Calculated properties

When Br3 Cl1 Li4 (space group Pm-3m, no. 221) is calculated with DFT (PBE), the mixing enthalpy with respect to Fm-3m LiCl and Fm-3m LiBr is 10.30 meV/atom.